Computed values

Calculations on the reaction O-H* + Ru(EtCp)2 → O-Ru(EtCp)* + EtCpH (Ru(EtCp)2 = bis(ethylcyclopentadienyl)ruthenium) at a full inhibitor layer of pivalic acid (bound by tBuCOOH + OH* → C5H9O2* + H2O; 2.8 per nm²), less one molecule per cell, on OH-terminated amorphous SiO₂ (4.1 OH nm⁻²) (surface cell area 1.45 nm², p = 10 Pa) with transition-state theory on optB88-vdW//r2SCAN+rVV10 (remark: not checked against measurements; an unconfirmed saddle; one patch of a glass that a learned potential made; the slab has a lower form; with estimated vibrations) yield an Arrhenius parameter Ea for the rate constant from the adsorbed state at 250 °C of 1.97 eV, a decadic logarithm of the rate coefficient in s⁻¹ for reaction out of the adsorbed state at 250 °C of -7.9, a log10 kr (reverse reaction, kr in s⁻¹) at 250 °C of 6.6 and a log10 of the reactive uptake coefficient at 250 °C of -17.8. With transition-state theory on HSE06-D3(BJ)//r2SCAN+rVV10, we obtain for the reaction Mo(CO)6 → Mo(CO)5* + CO at a full inhibitor layer of trichloro(propyl)silane (bound by Si(nPr)Cl3 + H* → SiC3H7Cl2* + HCl; 2.6 per nm²) on a-Si₃N₄ with 4.3 NH₂/nm² and 4.3 NH/nm² (surface cell area 1.16 nm², p = 10 Pa) (remark: not checked against measurements; its edge-sharing tetrahedra may be unusually reactive; one patch of a glass that a learned potential made; the slab has a lower form; with estimated vibrations) an Arrhenius parameter Ea for the rate constant from the adsorbed state at 250 °C of 2.48 eV, a decadic logarithm of the rate coefficient in s⁻¹ for reaction out of the adsorbed state at 250 °C of -11.6, a log10 kr (reverse reaction, kr in s⁻¹) at 250 °C of 4.0 and a log10 of the reactive uptake coefficient at 250 °C of -22.7.